{"compound": "Ge₃TaTi₄", "space_group": "I4/mcm", "system": "neutral Ge-site vacancy (VGe) (next to 2 Ta and 8 Ti), supercell of 32 atoms", "method": "r²SCAN", "electronic DOS in a window of about ±0.4 eV centered on the Fermi energy [states/eV per atom]": 0.824}
{"compound": "Al₄IrNi₂Rh", "space_group": "P4/mmm", "system": "Cu on the Ni site (CuNi), on 1 of 8 sublattice sites", "method": "LDA", "electronic DOS in a window of about ±0.4 eV centered on the Fermi energy [states/eV per atom]": 0.382}
{"compound": "Mg3La3Ir2Au", "space_group": "P31m", "system": "neutral La vacancy, 27-atom cell", "method": "HISS", "electronic DOS in a window of about ±0.4 eV centered on the Fermi energy [states/eV per atom]": 0.453}
{"compound": "Ca9Mg9Pd16Au2Si18", "space_group": "Cm", "system": "close pair", "method": "HSE", "electronic DOS in a window of about ±0.4 eV centered on the Fermi energy [states/eV per atom]": 0.343}
{"compound": "Fe2PtPdSi2", "space_group": "P4mm", "method": "vdW-DF2", "electronic DOS in a window of about ±0.4 eV centered on the Fermi energy [states/eV per atom]": 0.624, "spin polarisation near the Fermi level [%]": -66.93, "highest spin moment of any atom [μ_B]": 1.891}
{"compound": "Ni₂RhSc₄Zn", "space_group": "R3̄m", "method": "SOGGA", "electronic DOS in a window of about ±0.4 eV centered on the Fermi energy [states/eV per atom]": 0.669}
{"compound": "InSbTe2", "system": "sheet", "method": "HSE", "remark": "doubtful", "electronic DOS in a window of about ±0.4 eV centered on the Fermi energy [states/eV per atom]": 0.259}
{"compound": "MoNbW₂", "space_group": "F4̄3m", "system": "Re on the W site (ReW) (next to 4 Mo and 4 W), on 1 of 16 sublattice sites", "method": "r2SCAN+SOC", "electronic DOS in a window of about ±0.4 eV centered on the Fermi energy [states/eV per atom]": 0.424}
{"compound": "B₂FeTa₂", "space_group": "P4/mbm", "system": "Ga on the B site (GaB), on 1 of 12 sublattice sites", "method": "HSE", "electronic DOS in a window of about ±0.4 eV centered on the Fermi energy [states/eV per atom]": 0.221, "spin polarisation near the Fermi level [%]": -6.67, "total spin moment per cell [μ_B]": 13.8, "highest spin moment of any atom [μ_B]": 2.841}
{"compound": "Ag₁₁CuSbSn₃", "space_group": "Pmm2", "system": "neutral Sb antisite on the Ag site (SbAg) (site 5 of 6), supercell of 32 atoms", "method": "r²SCAN", "electronic DOS in a window of about ±0.4 eV centered on the Fermi energy [states/eV per atom]": 0.260}
{"compound": "GaS₃Te₄Y₈", "space_group": "R3̄m", "method": "r²SCAN", "electronic DOS in a window of about ±0.4 eV centered on the Fermi energy [states/eV per atom]": 0.362}
{"compound": "AsCaPt", "space_group": "P6̄m2", "system": "Sr on the Ca site (SrCa), x_Sr = 12.5%", "method": "HSE", "remark": "doubtful", "electronic DOS in a window of about ±0.4 eV centered on the Fermi energy [states/eV per atom]": 0.261}
{"compound": "In₂Mg₉Sn", "space_group": "P4/mmm", "system": "Cd on the Mg site (CdMg) (site 1 of 4), on 1 of 36 sublattice sites", "method": "PBEsol+D3(BJ)", "electronic DOS in a window of about ±0.4 eV centered on the Fermi energy [states/eV per atom]": 0.402}
{"compound": "BCo₆Ti₂", "space_group": "Fm3̄m", "system": "Ru on the Co site (RuCo), on 1 of 24 sublattice sites", "method": "GGA-PBEsol", "electronic DOS in a window of about ±0.4 eV centered on the Fermi energy [states/eV per atom]": 0.800, "total spin moment per cell [μ_B]": 0.000, "highest spin moment of any atom [μ_B]": 0.000}
{"compound": "CrV₇", "space_group": "I4/mmm", "system": "Nb on the Cr site (Nb_Cr), on 1 of 4 sublattice sites", "method": "r²SCAN", "electronic DOS in a window of about ±0.4 eV centered on the Fermi energy [states/eV per atom]": 1.493}
{"compound": "Al₅Zn", "space_group": "P2/m", "method": "M06-SX", "electronic DOS in a window of about ±0.4 eV centered on the Fermi energy [states/eV per atom]": 0.273}
{"compound": "Ag₂In₅", "space_group": "I4/mmm", "system": "Cd on the In site (CdIn) (site 2 of 3), on 1 of 25 sublattice sites", "method": "HSE", "electronic DOS in a window of about ±0.4 eV centered on the Fermi energy [states/eV per atom]": 0.359}
{"compound": "PtTe", "space_group": "R3̄m", "system": "Mo on the Pt site (MoPt), on 1 of 14 sublattice sites", "method": "r²SCAN", "electronic DOS in a window of about ±0.4 eV centered on the Fermi energy [states/eV per atom]": 0.447}
{"compound": "Ti3Rh2NiGaAl2", "space_group": "Amm2", "method": "r²SCAN", "remark": "doubtful: the average over energy may be far from the value at the Fermi level itself, and can even change the other way", "electronic DOS in a window of about ±0.4 eV centered on the Fermi energy [states/eV per atom]": 0.456}
{"compound": "Ag₈Ga", "space_group": "I4/mmm", "system": "neutral Ga antisite on the Ag site (GaAg) (next to 10 Ag and 2 Ga), supercell of 27 atoms", "method": "r2SCAN-L", "electronic DOS in a window of about ±0.4 eV centered on the Fermi energy [states/eV per atom]": 0.279}
{"compound": "Ge₃Sn₄", "space_group": "P1", "system": "neutral interstitial Li atom (Liᵢ), supercell of 28 atoms", "method": "GGA-PBEsol", "electronic DOS in a window of about ±0.4 eV centered on the Fermi energy [states/eV per atom]": 0.158}
{"compound": "AgCu2Al4", "space_group": "R-3m", "system": "Hg substituting for Al (next to 12 Al), 1 in 16", "method": "AM05", "electronic DOS in a window of about ±0.4 eV centered on the Fermi energy [states/eV per atom]": 0.282}
{"compound": "N₃Nb₂Zr", "space_group": "R32", "method": "SCAN+rVV10", "electronic DOS in a window of about ±0.4 eV centered on the Fermi energy [states/eV per atom]": 0.329}
{"compound": "Au₃La₂RhZn₄", "space_group": "P4̄m2", "system": "neutral Au-site vacancy (VAu) (5-fold site), supercell of 30 atoms", "method": "HISS", "electronic DOS in a window of about ±0.4 eV centered on the Fermi energy [states/eV per atom]": 0.453}
{"compound": "K2NiBr5", "space_group": "P4/mmm", "system": "Cl substituting for Br (5-fold site), 1 in 20", "method": "r²SCAN", "remark": "doubtful: the cells may differ in a second way, such as a distortion that only some of them made, so their differences needn't come from the stated change", "electronic DOS in a window of about ±0.4 eV centered on the Fermi energy [states/eV per atom]": 0.210, "spin polarisation near the Fermi level [%]": 9.10, "total spin moment per cell [μ_B]": 0.494, "highest spin moment of any atom [μ_B]": 1.130}
{"compound": "La₄Ni₃O₈ (La-438)", "space_group": "Fmmm", "method": "r2SCAN+rVV10", "remark": "doubtful: a missing or small moment may come from starting with too little spin, or none", "electronic DOS in a window of about ±0.4 eV centered on the Fermi energy [states/eV per atom]": 0.219}
{"compound": "Sr2Pd2In3", "space_group": "C2/m", "system": "Sn substituting for In (4-fold site), 1 in 12", "method": "vdW-DF2", "electronic DOS in a window of about ±0.4 eV centered on the Fermi energy [states/eV per atom]": 0.512}
{"compound": "Hf₄N₇TiZr₂", "space_group": "R3m", "system": "O on the N site (ON) (site 4 of 7), x_O = 4.76%", "method": "HSE", "electronic DOS in a window of about ±0.4 eV centered on the Fermi energy [states/eV per atom]": 0.278}
{"compound": "Pd₂ScTi", "space_group": "P4/mmm", "system": "neutral Sc-site vacancy (VSc), supercell of 32 atoms", "method": "r²SCAN", "electronic DOS in a window of about ±0.4 eV centered on the Fermi energy [states/eV per atom]": 0.948}
{"compound": "Al₃Cu₂Ru", "space_group": "P4/mmm", "system": "neutral Al-site vacancy (VAl) (8-fold site), supercell of 24 atoms", "method": "r2SCAN+SOC", "remark": "doubtful", "electronic DOS in a window of about ±0.4 eV centered on the Fermi energy [states/eV per atom]": 0.268}
{"compound": "CuMgY", "space_group": "P6̄2m", "method": "LAK", "electronic DOS in a window of about ±0.4 eV centered on the Fermi energy [states/eV per atom]": 0.776}
{"compound": "AgAl₄Au₃La₂", "space_group": "C222", "system": "Sn on the Al site (SnAl) (site 2 of 3), on 1 of 12 sublattice sites", "method": "r²SCAN", "electronic DOS in a window of about ±0.4 eV centered on the Fermi energy [states/eV per atom]": 0.479}